Σ5 (210)[001] symmetric tilt coincidence-site-lattice boundary in CsCl-type NiAl with Cl occupying the Al site, one solute per 0.73 nm² of GB, occupying the most loosely packed Al site
functional: DFT (r2SCAN)
remark: not checked against measurements
energy change on moving the solute from a substitutional site in bulk NiAl to the segregation site: -2.09 eV

Si_Al substitutional defect at the NiAl(110)/Ru(0001) coincidence-lattice interface, substituting on the most compressed Al site, one solute atom per 0.93 nm², matched at 8:15 surface cells, rotated by 30°, Ru strained by -0.2% and -2.2%
functional: DFT (r2SCAN)
remark: not checked against measurements; an idealized interface, with no sites tried inside the Ru
energy change on moving the solute from a substitutional site in bulk NiAl to the segregation site: -0.19 eV